1. zincblende AlAs (F-43m), Ni_Al defect: HSE06 shortest Ni–As bond length, q = 0 2.39 Å, Ni off-site displacement, q = 0 0.07 Å, shortest Ni–As bond length, q = -1 2.40 Å, Ni off-site displacement, q = -1 0.12 Å, shortest Ni–As bond length, q = -2 2.36 Å, Ni off-site displacement, q = -2 0.04 Å
2. ordered In0.75Al0.25As (P-43m), Ni_Al defect, alloy with ordered site occupancies: HSE06 shortest Ni–As bond length, q = 0 2.37 Å, Ni off-site displacement, q = 0 0.02 Å, shortest Ni–As bond length, q = -1 2.42 Å, Ni off-site displacement, q = -1 0.14 Å